{"formula": "YSc2In3N6", "sg": "P3m1, no. 156", "case": "neutral scandium-site vacancy (site 1 of 2), 36-atom cell, from the pure elements", "xc": "SevenNet-0+D3(BJ) (machine-learned potential)", "defect formation enthalpy ΔH_f [eV]": 6.38}